Task: estimate the r²SCAN result for NdCrBeB3 (Cmmm).
Answer: volume 11 Å³/atom

Task: estimate the r2SCAN+rVV10 result for NaInAs2 (P-42_1m).
Answer: volume 26 Å³/atom

Q: What does r²SCAN give for half-Heusler TaCoSb?
A: The root-mean-square Fermi velocity is 3.54 10⁵ m/s, the plasma frequency along a is 4.18 eV, the plasma frequency along b is 4.18 eV and the plasma frequency along c is 4.18 eV.

Q: What does r²SCAN give for La3CrS6 (Pnnm) (remark: the magnetic order is undecided)?
A: The largest atomic moment is 2.85 μB, the magnetisation is 0.15 T and the lead of parallel spins over the best other order is 0.0 meV per magnetic atom.

Q: What does r²SCAN give for Na2AlNbO5 (Ima2)?
A: The magnetic moment is 0.0 μB/atom.

Q: What does r²SCAN give for ZnZrN2 (Pna2_1)?
A: The shear modulus is 43.9 GPa and the Young's modulus is 120 GPa.

Task: estimate the r2SCAN+rVV10 result for Mg3AsP (P3m1).
Answer: magnetic moment 0.0 μB/atom

Task: estimate the fully quasi-harmonic phonons in HSE06 (with r2SCAN's k-mesh correction) result for rutile GeO2 (P42/mnm).
Answer: mean linear thermal expansion at 300 K in the full quasi-harmonic approximation by HSE06 5.3 10⁻⁶/K
In experiments on it, the linear thermal expansion coefficient is 4.51 10⁻⁶/K (tetragonal, 300 K, directional average).

Q: What does TASK give for ZnSi8S (R3m)?
A: The calculated band gap is 0.8 eV.

Q: What does HSE06 give for InP2N4 (P-62m)?
A: The volume is 14 Å³/atom.

Task: estimate the r²SCAN result for YReC2 (P6_3/mmc).
Answer: bulk modulus 256 GPa

Q: What does r²SCAN give for a (331)-oriented surface of Li2CuSb (F-43m) (remark: may be polar)?
A: The surface energy is 0.6 J/m2.